With LAK on r2SCAN geometries, we obtain for an In atom (bonded to 6 O; 3.34 Å from the defect) at interstitial H (charge -1; as a hydroxyl; nearest metals Ga at 2.4 Å, Ga at 2.5 Å, In at 2.7 Å, Ga at 2.8 Å and In at 3.0 Å) in amorphous indium gallium oxide with an atomic In:Ga ratio of 3:1 (remark: such values missed their lab check, which had only other elements; a learned potential made the glass; it may ionize in a larger cell; metals trap two of the electrons, and in HSE06 such forms are almost never as stable as charge +1; includes a lasting rearrangement of the glass) an indium-115 quadrupolar coupling C_Q of 248 MHz.

Calculations on a single N adatom on clean ZrN(100) with RPBE (remark: not checked against measurements; the program warned about an electronic state) yield an atomic adsorption energy with respect to the isolated atom (negative means binding) of -4.163 eV.

With r2SCAN, we obtain for 1L-GeS in the SnS-type phase (in a form with no polar shift, on the polar form's lattice) (remark: not checked against measurements) an energy difference ΔE relative to the polar phase of 1006.83 meV per 4-atom cell.

With HSE06 on r2SCAN geometries, we obtain for an O atom (neighbours Zn at 2.05 Å (which has 4 O), Zn at 2.07 Å (4 O), In at 2.15 Å (4 O), In at 2.17 Å (5 O); 2.92 Å from the defect) at an O vacancy (charge +1; the missing O was bonded to 3 In and 1 Ga; nearest metals In at 2.4 Å, In at 2.4 Å, In at 2.6 Å, Ga at 2.9 Å and Zn at 3.1 Å) in amorphous 1:2:1 indium-gallium-zinc oxide (remark: not checked against measurements; a learned potential made the glass; it may ionize in a larger cell; this form is never the stable one in HSE06) a ¹⁷O isotropic hyperfine coupling constant of -105 MHz, a principal ¹⁷O hyperfine coupling constant of smallest magnitude of -90.0 MHz, a principal ¹⁷O hyperfine coupling constant of intermediate magnitude of -91.0 MHz and a principal ¹⁷O hyperfine coupling constant of largest magnitude of -134 MHz.

Calculations on Sr4Ti3O10 (Ruddlesden-Popper) (stress-free, space group Cmce, the ideal Ruddlesden-Popper cell's axes a ≤ b) with LDA (remark: the same calculation in PBEsol on the r2SCAN+rVV10 structure missed its lab check) yield an optical dielectric constant ε_opt (E ∥ a) of 5.76, an ε∞ along b of 5.76 and a c-axis electronic dielectric constant of 5.53.

Calculations on a Zn-on-Si substitution (Zn_Si) in 4H-silicon carbide in P63mc (4H polytype, charge 0, spin 1, on the hexagonal site of Si, about Cs symmetry, nucleus: C with 4 Si at 1.89 to 1.90 Å, 2.95 Å from the atom with the most spin) with HSE06 yield an isotropic ¹³C hyperfine coupling constant of 6.19 MHz, a dipolar part of the ¹³C hyperfine interaction, (A∥ − A_iso)/2 of 2.78 MHz, a Voronoi atomic spin population ρ of 0.050 electrons, an atomic s spin population ρs (PAW sphere) of 0.003 electrons and a p-orbital spin population in the atom's PAW sphere of 0.029 electrons.

With ωB97M-V/C-PCM//B3LYP-D4, we obtain for the aqueous cleavage of the Si-N bond of Si(OH)-NH at a corner of the cage Si4(NH)6, whose other corners bear H (a cluster model of silicon nitride) by water (3 further explicit waters, in pure water, direct path with no adduct) (remark: this method missed its lab check; ωB97M-V's Si-N barriers are far below those from measured etch rates) a Gibbs free energy of activation ΔG‡ at 25 °C for the greatest climb from the reactants or any previously reached minimum of 65.4 kJ mol⁻¹ and a lg(k/s⁻¹) per bond from Eyring theory in pure H2O at 25 °C of 1.3.

Calculations on the near-interface indium dangling bond (backed by two phosphorus atoms and one oxygen atom) in a stack of HfO2 on indium-terminated InP(001) (0.9 Å into the InP from interface 2, the lower cation-terminated (001) face of InP against HfO2, total charge 0, reaction: In• + H2 → In-H + H) with r2SCAN (remark: one path at one site in one model; the released atom ends up bonded, not free; not checked against measurements) yield a forward reaction barrier of 1.76 eV, a reverse activation energy of 0.51 eV and a ΔE_rxn of 1.25 eV.

With r2SCAN ΔSCF on r2SCAN+rVV10 geometries, we obtain for a C atom (in C9H24HfN3; bonded to 3 H and N; one of 3 alike) of the adsorbed product of the step O-H* + Hf(NEtMe)4 → O-Hf(NEtMe)3* + HNEtMe on amorphous SiO2 surface with OH at an areal density of 4.1 nm⁻² (adsorbed at a surface density of 0.69 × 10¹⁴ per cm²) (remark: not checked against measurements; one small patch, and a learned potential made the glass; the surface is metastable, as it has a lower form; the product may have lower forms) a C 1s BE shift with respect to C attached to 3 H and one N in gas-phase tetrakis(ethylmethylamino)hafnium of 0.38 eV, an initial-state C 1s binding energy shift with respect to C bound to 3 H and N in gaseous TEMAH of 0.75 eV and a relaxation contribution to the C 1s chemical shift, referenced to C bonded to 3 H and one N in the free Hf(NEtMe)4 molecule of -0.37 eV.

With optB88-vdW//rev-vdW-DF2, we obtain for adsorbed BO on Al/Rh-terminated RhAl(110) (remark: the same calculation in rev-vdW-DF2 missed its lab check) a formation energy w.r.t. BH3(g) + H2O(g) + H2(g) of -2.10 eV.

Calculations on the aqueous-phase reaction [Pt(H2O)4]²⁺ + C2H7NO → [Pt(C2H7NO)(H2O)2]²⁺ + 2 H2O (ligand, in any protonation state: ethanolamine) with PBE0-D3(BJ)/SMD//B3LYP-D4 with 12 explicit outer waters (remark: the same calculation in ωB97M-V/SMD missed its lab check; the method's mean absolute error on like measurements is 2.2 log units) yield a log stability constant (log₁₀ K) at 25 °C of 14.8.

Calculations on RhF6 adsorbed on Si-terminated MnP-type RhSi(011) (axes b < a < c) with RPBE//rev-vdW-DF2 (remark: the same calculation in rev-vdW-DF2 missed its lab check on binding energies) yield a harmonic Gibbs free energy of adsorption at 10 Pa and 200 °C of -4.25 eV, a harmonic Gibbs free energy of adsorption at 10 Pa and 300 °C of -4.02 eV and a harmonic Gibbs free energy of adsorption at 10 Pa and 400 °C of -3.78 eV.

Calculations on Hf on W's site beside an adatom of H in free-standing monolayer 2H-WSe2 with HSE06 (remark: the same atoms are lower as another defect; a lower bound, as the guest's own compounds aren't counted; not checked against measurements) yield a neutral formation energy E_form (W-rich, hcp Hf reference for Hf, gas-phase H2 reference for H) of -0.31 eV and a neutral formation energy E_form (Se-rich, hcp Hf reference for Hf, gas-phase H2 reference for H) of -2.25 eV.

Calculations on the initial uptake of dicarbonyl(cyclopentadienyl)(ethyl)ruthenium with no inhibitor on a-Si3N4 with 4.3×10¹⁴ cm⁻² NH2 and 4.3×10¹⁴ cm⁻² NH versus a-SiO2 with 4.1×10¹⁴ cm⁻² OH (P_prec = 10 Pa) with transition-state theory on ωB97M-V//r2SCAN+rVV10 (no better than guessing on published processes) (remark: r2SCAN+rVV10 missed its lab check on sticking probabilities; first steps on ideal surfaces, not a film's selectivity; one patch of a glass that a learned potential made; the limits are for a further step that takes 1 s or no time; the slab has a lower form; this approach missed its lab check on selectivity; uptake on SiO2 is rough) yield a lower limit of lg(r_Si3N4/r_SiO2) at 350 °C of -8.0 and an upper limit of log10 of the uptake rate on Si3N4 over that on SiO2 at 350 °C of -5.3.

Calculations on gaseous Ru(OAc) (name: (acetato)ruthenium) with ωB97M-V//ωB97X-D3(BJ) yield a Ru 5s weight in the excess-electron MO of the relaxed anion of 78 %, an O 2p weight in the excess-electron MO of the relaxed anion of 5 %, a portion of the geometry-optimised anion's extra-electron orbital falling outside the shells occupied in the free atoms of 13 % and an RMS radius of the excess-electron orbital in the relaxed anion of 2.3 Å.

With ωB97M-V without VV10//ωB97X-D3(BJ), we obtain for gaseous SiMeI3 (name: triiodo(methyl)silane) a molecular dipole moment of 1.51 D.